{"formula": "aqueous B(OH)2-OSi(OH)3 + H2O reaction with H3PO4 assistance (B-O cleavage, borosilicate glass cluster model)", "case": "associative pathway, 3 additional explicit waters, etchant concentration 1 mol/L", "xc": "LC-ωPBE-D3(BJ)/SMD//B3LYP-D4", "remark": "this method missed its lab check", "G_rel of the reactant complex (RC) at 25 °C, with the infinitely separated reactants set to zero [kJ/mol]": 18.3, "G(TS1) − G(separated reactants) for B–O formation at 25 °C [kJ/mol]": 47.1, "relative Gibbs energy of intermediate 1 (adduct, 25 °C, separated reactants = 0) [kJ/mol]": 38.3, "Gibbs free energy of the second intermediate (adduct) relative to the separated reactants at 25 °C [kJ/mol]": 51.2, "free energy of the product complex with respect to the isolated reactants at 25 °C [kJ/mol]": 31.7}
{"formula": "aqueous cleavage of the Ga-O bond of Ga(OH)2(H2O)-OGa(OH)2(H2O) (a cluster model of Ga2O3) by oxalic acid", "case": "3 extra explicit H2O, [etchant] = 1 M, incoming ligand coordinates to the metal first", "xc": "ωB97M-V/C-PCM//B3LYP-D4", "remark": "this method missed its lab check; includes the metal's uptake of water; the metal may hold too few waters; forms with a further bridge, which can be much lower, were left out", "G_rel of the reactant complex (RC) at 25 °C, with the infinitely separated reactants set to zero [kJ/mol]": 5.7, "G(TS1) − G(separated reactants) for Ga–O formation at 25 °C [kJ/mol]": 11.4, "ΔG for forming the first intermediate, with the bond unbroken and a new non-water ligand on the metal, from the separate reactants at 25 °C [kJ/mol]": -34.6, "Gibbs free energy of the second intermediate (bond intact, new non-water ligand on the metal) relative to the separated reactants at 25 °C [kJ/mol]": -85.7, "Gibbs free energy of TS3 (Ga-O bond cleavage and H transfer) relative to the separated reactants at 25 °C [kJ/mol]": -22.0, "free energy of the product complex with respect to the isolated reactants at 25 °C [kJ/mol]": -56.5}
{"formula": "the aqueous cleavage of the Ge-Ge bond of Ge(GeH3)(OH)2-GeH3 (a cluster model of germanium) by H2F3⁻", "case": "3 further explicit waters, etchant at 1 mol/L, associative path", "xc": "ωB97M-V/SMD//B3LYP-D4", "remark": "this method missed its lab check", "G_rel of the reactant complex (RC) at 25 °C, with the infinitely separated reactants set to zero [kJ/mol]": 34.2, "G(TS1) − G(separated reactants) for Ge–F formation at 25 °C [kJ/mol]": 52.6, "relative Gibbs energy of intermediate 1 (adduct, 25 °C, separated reactants = 0) [kJ/mol]": 40.9, "ΔG(separated reactants → TS2) for Ge–Ge bond cleavage at 25 °C [kJ/mol]": 116.7, "ΔG(IM2) relative to isolated reactants (bond cleaved, new group on central atom, T = 25 °C) [kJ/mol]": 110.7, "free energy of the third transition state (2 hydrogen transfers) relative to the isolated reactants at 25 °C [kJ/mol]": 118.8}
{"formula": "the aqueous cleavage of the Hf-O bond of Hf(OH)3-OHf(OH)3 (a cluster model of HfO2) by HO2⁻ (keeping its O-O bond)", "case": "3 further explicit waters, etchant at 1 mol/L, a path on which the metal first binds the new group", "xc": "LC-ωPBE-D3(BJ)/SMD//B3LYP-D4", "remark": "this method missed its lab check; includes the metal's uptake of water; the metal may hold too few waters; forms with a further bridge, which can be much lower, were left out", "G_rel of the reactant complex (RC) at 25 °C, with the infinitely separated reactants set to zero [kJ/mol]": -107.5, "ΔG for forming the first intermediate, with the bond unbroken and a new non-water ligand on the metal, from the separate reactants at 25 °C [kJ/mol]": -143.7, "Gibbs free energy of the second intermediate (bond intact, new non-water ligand on the metal) relative to the separated reactants at 25 °C [kJ/mol]": -144.3, "G(TS3, Hf-O breaking) − ΣG(isolated reactants) at 25 °C [kJ/mol]": -82.8, "free energy of the product complex with respect to the isolated reactants at 25 °C [kJ/mol]": -95.2}
{"formula": "cleavage of the Si–N bond in the silicon nitride model cluster Si(NH2)2(OH)-NHSiH3 by aqueous HF2⁻ in the presence of NH4⁺", "case": "microsolvated by 3 additional H2O, c(preassociated etchant) = 1 mol/L, associative path", "xc": "PBE0-D3(BJ)/SMD//B3LYP-D4", "remark": "this method missed its lab check", "G_rel of the reactant complex (RC) at 25 °C, with the infinitely separated reactants set to zero [kJ/mol]": -5.5, "G(TS1) − G(separated reactants) for Si–F formation at 25 °C [kJ/mol]": 22.4, "relative Gibbs energy of intermediate 1 (adduct, 25 °C, separated reactants = 0) [kJ/mol]": -32.1, "ΔG‡(TS2, H transfer) measured from the separated reactants at 25 °C [kJ/mol]": -22.6, "Gibbs free energy of the second intermediate (adduct) relative to the separated reactants at 25 °C [kJ/mol]": -24.5, "Gibbs energy of the third activated complex (Si-F bond forming) minus the summed Gibbs energies of the individual reactants at 25 °C [kJ/mol]": 13.9}
{"formula": "aqueous cleavage of the Si-Si bond of Si(OSiH3)(SiH3)(OH)-SiH3 (a cluster model of silicon with oxygen) by F⁻", "case": "associative pathway, 3 additional explicit waters, etchant concentration 1 mol/L", "xc": "ωB97M-V/C-PCM//B3LYP-D4", "remark": "this method missed its lab check", "G_rel of the reactant complex (RC) at 25 °C, with the infinitely separated reactants set to zero [kJ/mol]": 20.4, "G(TS1) − G(separated reactants) for Si–F formation at 25 °C [kJ/mol]": 44.5, "free energy of the adduct intermediate relative to the isolated reactants at 25 °C [kJ/mol]": 19.1, "relative Gibbs free energy of transition state 2 at 25 °C (Si–Si bond cleavage and H transfer, separated reactants taken as zero) [kJ/mol]": 32.8, "free energy of the product complex with respect to the isolated reactants at 25 °C [kJ/mol]": -88.3}
{"formula": "Si(NH2)3-NHSi(OH)3 + H3PO4 reaction in water (Si–N bond breaking, silicon nitride cluster model)", "case": "associative pathway, 3 additional explicit waters, etchant concentration 1 mol/L", "xc": "LC-ωPBE-D3(BJ)/SMD//B3LYP-D4", "remark": "this method missed its lab check", "G_rel of the reactant complex (RC) at 25 °C, with the infinitely separated reactants set to zero [kJ/mol]": -24.7, "ΔG_TS1 referenced to the separate reactants (Si–O bond making and H transfer, T = 25 °C) [kJ/mol]": -1.3, "relative Gibbs energy of intermediate 1 (adduct, 25 °C, separated reactants = 0) [kJ/mol]": -87.4, "ΔG‡(TS2, H transfer) measured from the separated reactants at 25 °C [kJ/mol]": -38.6, "Gibbs free energy of the second intermediate (adduct) relative to the separated reactants at 25 °C [kJ/mol]": -57.1, "ΔG(INT3, adduct) vs. separated reactants at 25 °C [kJ/mol]": -60.4}
{"formula": "aqueous cleavage of the Si-Si bond of SiH3-SiH3 (a cluster model of silicon) by HF with H3O⁺", "case": "3 additional explicit water molecules, 1 M preassociated etchant, direct pathway without adduct formation", "xc": "PBE0-D3(BJ)/SMD//B3LYP-D4", "remark": "this method missed its lab check", "G_rel of the reactant complex (RC) at 25 °C, with the infinitely separated reactants set to zero [kJ/mol]": 28.8, "free energy of activation (ΔG‡) measured from the separate reactants for Si-Si bond rupture accompanied by Si-F bond formation and 3 hydrogen transfers at 25 °C [kJ/mol]": 135.4, "free energy of the product complex with respect to the isolated reactants at 25 °C [kJ/mol]": -31.2}
{"formula": "aqueous cleavage of the Si-O bond of Si(OH)3-OB(OH)3⁻ (a cluster model of borosilicate glass) by water (helped by H3PO4)", "case": "associative pathway, 3 additional explicit waters, etchant concentration 1 mol/L", "xc": "ωB97M-V/C-PCM//B3LYP-D4", "remark": "this method missed its lab check", "G_rel of the reactant complex (RC) at 25 °C, with the infinitely separated reactants set to zero [kJ/mol]": -30.3, "ΔG_TS1 referenced to the separate reactants (Si–O bond making and H transfer, T = 25 °C) [kJ/mol]": 28.3, "relative Gibbs energy of intermediate 1 (adduct, 25 °C, separated reactants = 0) [kJ/mol]": 30.3, "TS2 free energy vs. free reactants (2 H transfers, 25 °C) [kJ/mol]": 57.2, "Gibbs free energy of the second intermediate (adduct) relative to the separated reactants at 25 °C [kJ/mol]": 33.6, "G(TS3, Si-O breaking) − ΣG(isolated reactants) at 25 °C [kJ/mol]": 33.8}
{"formula": "In-N bond breaking by H2O in the water-solvated In(OH)2(H2O)-NHIn(OH)2(H2O) cluster model of InN", "case": "model with 3 extra explicit waters, bond hydrolysis in pure water", "xc": "PBE0-D3(BJ)/SMD//B3LYP-D4", "remark": "this method missed its lab check; includes the metal's uptake of water; the metal may hold too few waters; forms with a further bridge, which can be much lower, were left out", "G_rel of the reactant complex (RC) at 25 °C, with the infinitely separated reactants set to zero [kJ/mol]": -28.1, "Gibbs energy of the activated complex for indium–nitrogen bond rupture minus that of the isolated reactants at 25 °C [kJ/mol]": 28.7, "free energy of the product complex with respect to the isolated reactants at 25 °C [kJ/mol]": -26.7}
{"formula": "the aqueous cleavage of the Ge-Ge bond of GeH2(GeH3)-GeH3 (a cluster model of germanium) by HCl", "case": "3 further explicit waters, etchant at 1 mol/L, its parts already together, direct path with no adduct", "xc": "ωB97M-V/C-PCM//B3LYP-D4", "remark": "this method missed its lab check", "G_rel of the reactant complex (RC) at 25 °C, with the infinitely separated reactants set to zero [kJ/mol]": 54.6, "free energy of activation (ΔG‡) measured from the separate reactants for Ge-Ge bond rupture accompanied by Ge-Cl bond formation and 2 hydrogen transfers at 25 °C [kJ/mol]": 152.2, "free energy of the product complex with respect to the isolated reactants at 25 °C [kJ/mol]": 20.2}
{"formula": "oxidation of the Ga–N bond in the GaN cluster model GaCl2(H2O)-NH2 by Br2 in aqueous solution", "case": "3 further explicit waters, etchant at 1 mol/L", "xc": "ωB97M-V/SMD//B3LYP-D4", "remark": "this method missed its lab check; includes the metal's uptake of water; the metal may hold too few waters", "G_rel of the reactant complex (RC) at 25 °C, with the infinitely separated reactants set to zero [kJ/mol]": 28.7, "free energy of the product complex with respect to the isolated reactants at 25 °C [kJ/mol]": 22.7}
{"formula": "the aqueous cleavage of the Si-Cl bond of Si(SiH3)3-Cl (a cluster model of silicon after a halogen's etch) by water (helped by HF)", "case": "3 further explicit waters, etchant at 1 mol/L, associative path", "xc": "LC-ωPBE-D3(BJ)/SMD//B3LYP-D4", "remark": "this method missed its lab check", "G_rel of the reactant complex (RC) at 25 °C, with the infinitely separated reactants set to zero [kJ/mol]": 29.1, "free energy of the adduct intermediate relative to the isolated reactants at 25 °C [kJ/mol]": 34.6, "ΔG(separated reactants → TS2) for Si–Cl bond cleavage with transfer of hydrogen at 25 °C [kJ/mol]": 35.6, "free energy of the product complex with respect to the isolated reactants at 25 °C [kJ/mol]": 24.6}
{"formula": "HF-induced Ge-H cleavage in GeH(GeH3)2-H (Ge cluster model, aqueous)", "case": "no further explicit waters, etchant at 1 mol/L, direct path with no adduct", "xc": "r²SCAN-D4/SMD//B3LYP-D4", "remark": "this method missed its lab check", "G_rel of the reactant complex (RC) at 25 °C, with the infinitely separated reactants set to zero [kJ/mol]": 21.1, "ΔG‡ vs. separated reactants (Ge–F formation, Ge–H cleavage, H transfer, 25 °C) [kJ/mol]": 162.4, "free energy of the product complex with respect to the isolated reactants at 25 °C [kJ/mol]": -18.3}
{"formula": "Ga-Sb bond breaking by H2O in the water-solvated Ga(OH)2(H2O)-SbH2 cluster model of GaSb", "case": "model with 3 extra explicit waters, bond hydrolysis in pure water", "xc": "r²SCAN-D4/SMD//B3LYP-D4", "remark": "this method missed its lab check; includes the metal's uptake of water; the metal may hold too few waters", "G_rel of the reactant complex (RC) at 25 °C, with the infinitely separated reactants set to zero [kJ/mol]": -14.5, "Gibbs free energy of the first transition state (H transfer) relative to the separated reactants at 25 °C [kJ/mol]": 79.2, "free-energy change at 25 °C from the separated reactants to the intermediate with the bond unbroken and no new group besides water on the metal [kJ/mol]": 48.0, "Gibbs energy of the second transition state relative to the separated reactants (Ga-O forms and Ga-Sb breaks, 25 °C) [kJ/mol]": 58.8, "free energy of the product complex with respect to the isolated reactants at 25 °C [kJ/mol]": 2.4}
{"formula": "Ge-Sn bond breaking by HF2⁻(aq) in GeSn modeled as a Ge(OH)3-SnH3 cluster", "case": "associative pathway, 3 additional explicit waters, etchant concentration 1 mol/L", "xc": "ωB97M-V/SMD//B3LYP-D4", "remark": "this method missed its lab check", "G_rel of the reactant complex (RC) at 25 °C, with the infinitely separated reactants set to zero [kJ/mol]": 18.4, "G(TS1) − G(separated reactants) for Ge–F formation at 25 °C [kJ/mol]": 39.4, "relative Gibbs energy of intermediate 1 (adduct, 25 °C, separated reactants = 0) [kJ/mol]": 34.7, "G_rel(TS2) at 25 °C (Ge–Sn bond rupture, isolated reactants = 0) [kJ/mol]": 109.8, "ΔG(IM2) relative to isolated reactants (bond cleaved, new group on central atom, T = 25 °C) [kJ/mol]": 99.1, "Gibbs energy at 25 °C of the third activated complex (formation of the Ge–F bond and transfer of hydrogen) taking the separated reactants as zero [kJ/mol]": 109.1}